First-principles data

r²SCAN+SOC predicts that holes in monoclinic Cu2GeS3 in Cc (remark: The undoped crystal's own electrons and holes change the coefficient by 10 μV/K or more up to 10¹⁹ per cm³ at 600 K and up to 10¹⁹ at 900 K, and the second set's often at heavier doping and lower temperature too. Those values, of which some even have their sign reversed, hang on the gap, and on giving electrons and holes the same relaxation time. r2SCAN usually makes a gap too narrow. HSE06 gives these bands a gap of 1.20 eV) has a largest ratio of power factor to scattering time at 300 K of 16 ×10¹⁰ W/(m K² s), a largest ratio of power factor to scattering time at 600 K of 41 ×10¹⁰ W/(m K² s) and a largest ratio of power factor to scattering time at 900 K of 60 ×10¹⁰ W/(m K² s).